First-principles data

We ran r²SCAN on B at the Σ13 symmetric tilt grain boundary of bcc Mo with boundary plane (431) and tilt axis [-111] (1.01 nm² per solute atom) (remark: only its sign was checked against measurements) and found that its effect of solute on work of separation, per solute atom, Rice-Wang (positive = cohesion-enhancing, negative = embrittling), without solute rearrangement to other surface sites is 0.58 eV and its change in work of separation per unit area (solute left in its as-cleaved position) is 0.09 J/m2.
When hydrogen solute at the Σ7 CSL symmetric tilt boundary (321)[-111] in fcc copper (0.96 nm² per solute atom) is calculated with r²SCAN (remark: only its sign was checked against measurements), the Rice-Wang change in cleavage work per impurity atom (negative when embrittling), impurity at its minimum-energy site on either cleaved surface is -0.59 eV and the change in work of separation per unit area (solute at its most stable site on either fracture surface) is -0.10 J/m2.
We ran RPBE on B segregated at the Σ9 (221)[1-10] symmetric tilt grain boundary in fcc Ir (0.89 nm² per solute atom) (remark: only its sign in r2SCAN was checked against measurements) and found that its Rice-Wang change in cleavage work per impurity atom (negative when embrittling), impurity at its minimum-energy site on either cleaved surface is 0.09 eV.
We ran PBEsol on Mo at the Σ7 (0001) twist grain boundary in hcp Ru (one solute atom per 1.33 nm²) (remark: only its sign in r2SCAN was checked against measurements) and found that its Rice-Wang change in cleavage work per impurity atom (negative when embrittling), impurity at its minimum-energy site on either cleaved surface is -0.22 eV.
When N at the Σ5 (001) twist grain boundary in fcc Rh (0.72 nm² per solute atom) is calculated with r²SCAN (remark: only its sign was checked against measurements), the Rice-Wang change in cleavage work per impurity atom (negative when embrittling), impurity at its minimum-energy site on either cleaved surface is -1.52 eV and the change in work of separation per unit area (solute at its most stable site on either fracture surface) is -0.34 J/m2.